Calculated properties

cubic Hf2Ru6B (space group Fm-3m, cubic) was studied in r2SCAN meta-GGA, where its rigidity modulus equals 107 GPa, its modulus of elasticity equals 283 GPa, its Poisson's ratio equals 0.32, its density ρ equals 12.6 g/cm^3, its bulk modulus under hydrostatic loading equals 259 GPa and its universal anisotropic index equals 0.32.
Within r2SCAN meta-GGA, tetragonal Ni9IrPt2 (space group P4/mmm, tetragonal) is found to have a rigidity modulus of 95.8 GPa, a modulus of elasticity of 252 GPa, a Poisson's ratio of 0.32, a density ρ of 13 g/cm^3, a bulk modulus under hydrostatic loading of 228 GPa and a universal anisotropic index of 0.41.